| Formula | Theory | Most stable charge with Fermi level in mid gap [e] |
|---|---|---|
| free-standing 2H-WS2 monolayer with an adsorbed Ru atom | rev-vdW-DF2 | 0.00 |